Simulation summary

1. OH-terminated m-HfO2(-111) (terminal OH: 2.3 nm⁻², bridging OH: 2.3 nm⁻²), O atom (bonded to S; accepting an H bond from O) of intact adsorbed SOCl2, coverage 0.76 per nm²: PBEsol ΔSCF on r²SCAN+rVV10 geometries (remark: its lab check passed, but had no case like this; partly dissociated, with a bond stretched by over 18%; at best metastable, as a reacted form is lower) O 1s core ionization energy (relative to the vacuum level of the surface with no adsorbate, calibrated using one experimental peak) 536.79 eV, ΔBE(O 1s) vs. the substrate peak 1.44 eV
2. hydroxylated hexagonal La2O3(0001) (10.0 OH/nm²), O atom (in C4H13N2OZr; bonded to H and Zr; accepting an H bond from O) of the adsorbed product of the step O-Zr(NMe2)3* + H2O → O-Zr(NMe2)2(OH)* + HNMe2 (earlier: Zr(NMe2)4 binds at O-H and loses NMe2 as HNMe2), coverage 0.83 per nm²: HSE06 ΔSCF on r²SCAN+rVV10 geometries (remark: its lab check passed, but had no case like this; one of several forms of this termination; the surface is metastable, as it has a lower form; the product may have lower forms; a little less sure, as it converged slowly) O 1s core ionization energy (relative to the vacuum level of the surface with no adsorbate, calibrated using one experimental peak) 534.25 eV
3. hydroxylated monoclinic ZrO2(-111), with 2.3 terminal OH, 2.3 bridging OH and 2.3 H2O per nm², surface O atom (bonded to H and Zr, and to Hf of the adsorbate; 0.1 Å below the adsorbate-free surface's top heavy atom; one of 2 alike) beside the adsorbed product of the step O-H* + Hf(NEtMe)4 → O-Hf(NEtMe)3* + HNEtMe, coverage 0.75 per nm²: r²SCAN ΔSCF on r²SCAN+rVV10 geometries (remark: its lab check passed, but had no case like this; the product may have lower forms) O 1s core ionization energy (relative to the vacuum level of the surface with no adsorbate, calibrated using one experimental peak) 536.12 eV, ΔBE(O 1s) vs. the substrate peak 1.62 eV, ΔBE_initial(O 1s) vs. substrate peak 0.43 eV, final-state contribution to the O 1s core-level shift relative to the substrate peak 1.19 eV
4. silanol-terminated SiO2 (α-cristobalite, (101) face) with 4.9 single ≡Si–OH sites per nm², surface O atom (bonded to H and Si, and to Co of the adsorbate; donating an H bond to O; 0.3 Å below the adsorbate-free surface's top heavy atom) beside the adsorbed product of the step Co(CO)3(NO) → Co(CO)2(NO)* + CO, coverage 0.61 per nm²: PBEsol ΔSCF on r²SCAN+rVV10 geometries (remark: its lab check passed, but had no case like this; the product may have lower forms) O 1s core ionization energy (relative to the vacuum level of the surface with no adsorbate, calibrated using one experimental peak) 539.03 eV, ΔBE(O 1s) vs. the substrate peak 1.09 eV
5. hydroxylated α-Al2O3(0001) (5.1 terminal OH/nm², 5.1 bridging OH/nm²), surface O atom (bonded to 3 Al; 2.4 Å below the adsorbate-free surface's top heavy atom) beside reacted aniline (turned into C6H8N (with H from the slab, with no bond to the surface)), coverage 0.73 per nm²: HSE06 ΔSCF on r²SCAN+rVV10 geometries (remark: other products may be lower) O 1s core ionization energy (relative to the vacuum level of the surface with no adsorbate, calibrated using one experimental peak) 535.91 eV, ΔBE(O 1s) vs. the substrate peak -0.57 eV
6. pristine (110) facet of rutile-type TiO2, surface O atom (bonded to 2 Ti, and to Zn of the adsorbate; level with the adsorbate-free surface's top heavy atom; one of 2 alike) beside the adsorbed product of the step ZnEt2 → ZnEt* + Et*, coverage 0.87 per nm²: PBEsol ΔSCF on r²SCAN+rVV10 geometries (remark: its lab check passed, but had no case like this; the product may have lower forms) O 1s core ionization energy (relative to the vacuum level of the surface with no adsorbate, calibrated using one experimental peak) 535.69 eV, ΔBE(O 1s) vs. the substrate peak -0.42 eV
7. wurtzite ZnO(10-10) bearing 11.9 F per nm² after fluorination, surface O atom (bonded to Zn, and to Mo of the adsorbate; 0.9 Å above the adsorbate-free surface's top heavy atom) beside intact adsorbed MoF6, coverage 0.75 per nm²: HSE06 ΔSCF on r²SCAN+rVV10 geometries (remark: its lab check passed, but had no case like this; the surface is metastable, as it has a lower form; partly dissociated, with a bond stretched by over 18%; at best metastable, as a reacted form is lower; a bond of the surface opens; less sure, as electrons probably drifted into a level that the hole pulls down) O 1s core ionization energy (relative to the vacuum level of the surface with no adsorbate, calibrated using one experimental peak) 538.86 eV, ΔBE(O 1s) vs. the substrate peak 1.62 eV
8. amorphous SiO2 sandwiched between Mo(110) electrodes with 1.8 additional O atoms/nm², O atom (bonded to 1 Si at 1.57 Å and 1 La at 2.24 Å with an angle of 120°; bonded to the added La; 3.5 Å into the amorphous SiO2 from the electrode's outer plane) at La on Si's site (3.9 Å into the amorphous SiO2 from the electrode's outer plane) in a stack: PBEsol ΔSCF on r²SCAN geometries (remark: atoms' shifts narrowly missed their lab check; one small model of the interface; the stack has a lower, rebuilt form; includes a wider rearrangement of the stack; atoms move off their sites; the oxide's binding energies are probably too high) O 1s BE (vs. E_F, calibrated to one measured line) 529.86 eV
9. hydroxylated β-Ga2O3(010), with 5.8 terminal OH and 5.8 bridging OH per nm², surface O atom (bonded to H and Ga, and to Ga of the adsorbate; 0.3 Å below the adsorbate-free surface's top heavy atom) beside the adsorbed product of the step O-GaMe2* + H2O → O-GaMe(OH)* + CH4 (earlier: GaMe3 binds at O-H and loses Me as CH4), coverage 0.73 per nm²: HSE06 ΔSCF on r²SCAN+rVV10 geometries (remark: its lab check passed, but had no case like this; the product may have lower forms) O 1s core ionization energy (relative to the vacuum level of the surface with no adsorbate, calibrated using one experimental peak) 537.90 eV, ΔBE(O 1s) vs. the substrate peak 2.15 eV
10. dimerized Ge(100) (2×1) fully covered by OH/H pairs, one per dimer, with the OH groups in line along one side of the row, surface O atom (bonded to Ge, and to Hf of the adsorbate; 0.1 Å above the adsorbate-free surface's top heavy atom) beside reacted Hf(NMe2)4 (turned into C8H26HfN4O (with H2O from the slab, on Ge and O)), coverage 0.78 per nm²: r²SCAN ΔSCF on r²SCAN+rVV10 geometries (remark: its lab check passed, but had no case like this; other products may be lower) O 1s core ionization energy (relative to the vacuum level of the surface with no adsorbate, calibrated using one experimental peak) 533.95 eV